HgIn (R-3m), same cell size and shape as TlIn by MS2 => electronic density of states near the Fermi level (within about 0.2 eV) 0.467 states/eV per atom, average band velocity magnitude at E<sub>F</sub> 11.58 10⁵ m/s
TiIrO4 (Cmmm), -2% uniaxial strain along [001] by PBEsol => electronic density of states near the Fermi level (within about 0.2 eV) 0.367 states/eV per atom, strain-induced change in total energy 5.209 meV/atom, uniaxial stress (+ tensile, − compressive) -7.840 GPa